First-principles data

[GGA-PBEsol] 4H-SiC (space group P63mc), Pb on C's site, 4H polytype, hexagonal (h) C site, neutral (remark: from a small supercell, whose images affect the defect strongly): Pb–Si distance to the 3 nearest Si neighbors = 2.30 Å, k_stretch(Pb–Si) for the 3 nearest Si atoms = 16.9 eV/Å², Pb–Si distance (4th nearest Si atom) = 2.32 Å, spring constant along the line from lead to the 4th closest silicon atom = 15.5 eV/Å²